DFT results

compound	system	theory	remark	log10 of the reverse rate constant in s⁻¹ (250 °C)
bare C54-TiSi2(001)	reaction Ru(EtCp)(dmpd) → C14H19Ru* + H* (by C-H scission; Ru(EtCp)(dmpd) = (2,4-dimethylpentadienyl)(ethylcyclopentadienyl)ruthenium), 1.57 nm² cell, gas at 10 Pa	transition-state theory on optB88-vdW//r2SCAN+rVV10	r2SCAN+rVV10 missed its lab check on sticking probabilities; a higher saddle may lie on the way; other bonds change too; the slab has a lower form; with estimated vibrations	-1.9